- Si3H8* → SiH3SiHSiH3* + H* on the Ni-terminated (100) surface of δ-Ni2Si (b < a < c setting) with 2.9 PF3/nm² preadsorbed, in-plane cell area 1.05 nm²: rev-vdW-DF2 (remark: not checked against measurements; the layer rearranges into a higher form than its reference, and a lower one may exist; an adsorbate has partly split; it may split as it lands) reaction energy (each species adsorbed separately) -0.39 eV
- Ge (Fd-3m) with Mg on 1.56% of the Ge sites (6.8×10²⁰ cm⁻³), periodic array of neutral dopants, at the undoped r2SCAN lattice, no spin-orbit coupling, conduction band edge taken at L: LAK on r²SCAN geometries (remark: not checked against measurements) Fermi level below the valence band edge (undoped host with as many holes in rigid bands) 0.486 eV, density of states at the Fermi level (undoped host with as many holes in rigid bands) 4.9e+21 per eV per cm³
- aqueous SiF3-Ge(SiH3)3 + HF2⁻ reaction (Si–Ge cleavage, SiGe cluster model), 3 extra explicit H2O, [etchant] = 1 M, associative pathway: LC-ωPBE-D3(BJ)/SMD//B3LYP-D4 (remark: this method missed its lab check) Gibbs energy of the product complex relative to the separated reactants (25 °C) -115.1 kJ/mol
- an O vacancy near the interface of amorphous Y2O3 on amorphous SiO2, 2.7 Å into the amorphous Y2O3 from interface 1, at a site bonded to 4 Y: r²SCAN (remark: one site in one model; a metastable level in HSE06; the glass itself may hold the carrier; the defect moves or rebonds away from this site; a nearby site is lower; a lower state of another sort isn't counted; a lower structure may be missing; the same calculation in HSE06 missed its lab check) transition level above valence band of amorphous Y2O3 (+2/+1) 3.65 eV
- hafnon (HfSiO4), vacancy–lanthanum defect pair (Va_O–La_Hf), charge -2, spin 1/2, about Cs symmetry, nucleus: O with 1 Si at 1.62 Å, 1 Hf at 2.08 Å and 1 La at 2.48 Å, 5.16 Å from the atom with the most spin, mean of 2 alike: HSE06 net p spin on the atom (in its PAW sphere) 0.009 electrons
- the reactant complex of the gas-phase protolysis Ga(C2H5)(CH3O)2 + CH3OH → Ga(CH3O)3 + C2H6, singlet: ωB97X-D3(BJ) Ga-C distance (bond that the reaction breaks) 1.96 Å, Ga-C Mayer bond order (bond that the reaction breaks) 1.04, H-O distance (bond that the reaction breaks) 0.98 Å, H-O Mayer bond order (bond that the reaction breaks) 0.91, Ga-O distance (bond that the reaction forms) 2.11 Å, Ga-O Mayer bond order (bond that the reaction forms) 0.38
- Ti(0001)/w-ZnO(0001)/Ti(0001) junction in short circuit, 8 cation layers, hcp Ti electrodes strained to the film's in-plane lattice, single domain: r²SCAN+rVV10 (remark: not checked against measurements) lower principal strain of the electrode to fit the film (positive if tensile) -4.5 %, higher principal strain of the electrode to fit the film (positive if tensile) -4.5 %
- gaseous InMe2(NC4H8), name: dimethyl(pyrrolidino)indium: G0W0@ωB97X-D3(BJ)//ωB97X-D3(BJ) (remark: not checked against measurements) binding energy of occupied level 2 (counted from the highest, with levels of like energy grouped) 9.5 eV, binding energy of occupied level 3 (counted from the highest, with levels of like energy grouped) 10.0 eV, binding energy of occupied level 4 (counted from the highest, with levels of like energy grouped) 11.4 eV, binding energy of occupied level 5 (counted from the highest, with levels of like energy grouped) 11.8 eV, binding energy of occupied level 6 (counted from the highest, with levels of like energy grouped) 12.6 eV, binding energy of occupied level 7 (counted from the highest, with levels of like energy grouped) 12.7 eV
- α-quartz SiO2 (P3221, #154), carbon–arsenic defect pair (C_O–As_Si), lowest formation energy configuration for each q: r²SCAN (remark: not checked against measurements) relaxation volume (charge 0) 28.0 Å³
- ordered Hf0.5Zr0.5O2 (Pc, #7), tantalum–carbon defect pair (Ta_Hf–C_O), polar orthorhombic phase, Hf and Zr in alternate (001) planes, charge -3, at a 4-fold site of O, C1 symmetry, local vibrational mode: the only one: PBEsol at r²SCAN's lattice (remark: its lab check passed, but had no case like this) harmonic wavenumber 832 cm-1
- a-InGaO (In:Ga = 1:1), O atom (bonded to 2 In and 1 Ga; 2.82 Å from the defect) at an O vacancy with one H 2.1 Å away (charge -1; as H on metal; the missing O was bonded to 3 Ga; the metals nearest to the vacant site are Ga at 1.7 Å, In at 1.7 Å, Ga at 2.7 Å, Ga at 3.3 Å and Ga at 3.4 Å): HSE06 on r²SCAN geometries (remark: such values missed their lab check; a learned potential made the glass; metals trap two of the electrons, and in HSE06 such forms are almost never as stable as charge +1; includes a lasting rearrangement of the glass) quadrupole coupling C_Q of ¹⁷O 6.55 MHz
- a shorted capacitor of polar (Pca21) Hf0.5Zr0.5O2 (001) between Mo(110) electrodes, 8 cation planes thick, ordered alloy, bcc Mo strained to fit the film, abrupt single-domain model, polarization counted from cubic fluorite, with Sr in place of all the outermost cations and 1 O removed for each outermost cation at its top interface: TASK on r²SCAN+rVV10 geometries (remark: not checked against measurements; such voltages were far off in lab checks, mostly with the wrong sign) built-in voltage (top electron barrier minus bottom, at zero displacement field) 0.66 V
- cubic Y2O3 (Ia-3, #206), silicon–nitrogen defect pair (Si_Y–N_O), lowest formation energy configuration for each q: HSE06 (remark: the supercell may bias an open shell's anisotropy; not checked against measurements) lowest principal value of the elastic dipole (positive if it expands the crystal) (charge +1, Fermi level at the valence band top) -12.6 eV, middle principal value of the elastic dipole (positive if it expands the crystal) (charge +1, Fermi level at the valence band top) -9.7 eV, highest principal value of the elastic dipole (positive if it expands the crystal) (charge +1, Fermi level at the valence band top) -7.1 eV
- Al-doped rutile TiO2 with 2 Al replacing Ti and 1 O vacancy per 8 formula units, (110) layer lattice-matched by strain to IrO2, lowest in energy of the arrangements tried, Cm space group: LDA (remark: not checked against measurements; the film keeps a shear from its dopants' order) strain imposed on the film's plane through the basal lattice constant (positive if tensile) -1.42 %, strain imposed on the film's plane through lattice constant c (positive if tensile) 7.26 %
- otherwise adsorbate-free GaN(10-10) surface, reaction NH3(g) + CH3* → NH2* + CH4(g) (exchange with a surface group; the molecule's H atom bonds to the surface group's C atom, and the rest of the molecule stays on the surface) at a surface In atom next to N, N-H at a neighbouring site, 1.32 nm² periodic surface cell: transition-state theory on ωB97M-V//r²SCAN+rVV10 (remark: not checked against measurements) log10 of the rate of crossing the barrier in s⁻¹ (from the gas at 1 Torr, per free site, 700 °C) 0.6, log10 of the rate of crossing the barrier in s⁻¹ (from the gas at 1 Torr, per free site, 900 °C) 0.8, log10 of the rate of crossing the barrier in s⁻¹ (from the gas at 1 Torr, per free site, 1100 °C) 1.0, log10 of the rate constant of crossing the barrier in s⁻¹ (from the adsorbed state, 700 °C) 4.5, log10 of the rate constant of crossing the barrier in s⁻¹ (from the adsorbed state, 900 °C) 6.0, log10 of the rate constant of crossing the barrier in s⁻¹ (from the adsorbed state, 1100 °C) 7.0
- reaction Ir(C2H4)2(Cp)* + H* → Ir(C2H4)2* + CpH* on Ir(211) precovered with 5.5 H per nm², in-plane cell area 1.82 nm²: rev-vdW-DF2 (remark: this method missed its lab check on clean surfaces' barriers; the clean surface was searched harder than the layer; an earlier saddle may be higher; the clean surface's cell may differ in width; the clean surface's value is doubtful) energy of the transition state less that on the clean surface, both relative to the gas 0.93 eV
- a-HfO2 between two Ti3AlC(001) contacts, C vacancy (2.0 Å into the electrode from the electrode's outer plane; nearest its centre are Ti at 2.0 Å, Ti at 2.0 Å and Ti at 2.0 Å) in a stack: PBEsol on r²SCAN geometries (remark: atoms' shifts narrowly missed their lab check; one small model of the interface; the stack's own moments are left out) initial-state C 1s binding-energy shift caused by the defect (mean over 2 atoms 4.1 Å from the defect's centre) 0.03 eV, initial-state O 1s binding-energy shift caused by the defect (one atom 4.1 Å from the defect's centre) 0.03 eV
- amorphous In-Ga-Zn oxide (In:Ga:Zn = 1:4:1), O atom (bonded to 1 In, 1 Ga and 1 Zn; 3.41 Å from the defect) at an O vacancy holding two H (charge +2; as one H on metal and a hydroxyl; the missing O was bonded to 1 In, 1 Ga and 1 Zn; nearest metals Ga at 2.0 Å, In at 2.2 Å, Zn at 2.2 Å, Ga at 3.2 Å and Ga at 3.8 Å): HSE06 on r²SCAN geometries (remark: such values missed their lab check; a learned potential made the glass) quadrupole coupling C_Q of ¹⁷O 6.21 MHz
- short-circuited W(110)/wurtzite AlN(0001)/W(110) capacitor, 8 cation planes thick, bcc W strained to fit the film, abrupt single-domain model, polarized from bottom to top, with one N vacancy in the layer of cation plane 7 from the bottom, one per 42 Å², neutral cell: PBEsol with a finer k-mesh on r²SCAN+rVV10 geometries (remark: not checked against measurements) vacancy formation energy (relative to N2 at 0 K, uncorrected) 4.61 eV
- aqueous [Mn(C2H7NO)2(H2O)2]²⁺, octahedral, sextet, ligand bound by 2 alcohol OH and 2 amine N, protonated at coordinated alcohol O ×2; ligand, in any protonation state: ethanolamine: B3LYP-D4/C-PCM with 12 explicit outer waters mean bond length from Mn to the ligand's amine N 2.240 Å, mean bond length from Mn to the ligand's alcohol OH 2.277 Å, mean bond length from Mn to water 2.220 Å, number of hydrogen bonds donated to the outer waters 7, number of hydrogen bonds accepted from the outer waters 2
- amorphous Ga-Zn oxide (Ga:Zn = 2:1), O atom (bonded to 3 Ga; 3.26 Å from the defect) at interstitial H (charge +1; as a hydroxyl; nearest metals Zn at 2.3 Å, Ga at 2.4 Å, Zn at 2.8 Å, Ga at 3.0 Å and Ga at 3.1 Å): HSE06 on r²SCAN geometries (remark: such values missed their lab check; a learned potential made the glass) quadrupole coupling C_Q of ¹⁷O 5.82 MHz
- an O vacancy with added F near the interface of amorphous Al2O3 on β-Ga2O3(-201), 1.0 Å into the amorphous Al2O3 from interface 2: HISS (remark: one site in one model; a lower structure may be missing; not checked against measurements) binding energy (positive if bound) relative to a free F atom (Fermi level at the VBM of β-Ga2O3) 1.80 eV, binding energy (positive if bound) relative to a free F atom (Fermi level at mid-gap of β-Ga2O3) 4.48 eV, binding energy (positive if bound) relative to a free F atom (Fermi level at the CBM of β-Ga2O3) 7.15 eV
- 2×1-reconstructed Si(001) surface with its top layer of Ge, otherwise clean, reaction AsH* → As* + H* (decomposition of an adsorbed fragment; the group's H moves to a surface Ge atom that is bonded to its site) bridging neighbouring atoms of two dimers in one row (Ge and Ge), in-plane supercell area of 2.36 nm²: r²SCAN+rVV10 (remark: its k-points omit Γ, so the gap may be too wide) highest occupied level of the slab (before the step, relative to vacuum) -5.22 eV, lowest unoccupied level of the slab (before the step, relative to vacuum) -4.49 eV
- clean InP(111)A-(2×2) surface, reaction Ga(CH3)3(g) → Ga(CH3)2* + CH3* (dissociative adsorption; Ga(CH3)2 goes to the P atom and CH3 to the In atom) at two bonded surface atoms (bare In and bare P), A = 1.80 nm² per surface cell: rev-vdW-DF2//r²SCAN+rVV10 (remark: r2SCAN+rVV10 missed its lab check on barriers) activation barrier (from the adsorbed state) 0.21 eV, transition-state energy (relative to the separated reactants) -0.42 eV, reverse barrier 0.65 eV, overall barrier (largest rise from any state to a later one) 0.21 eV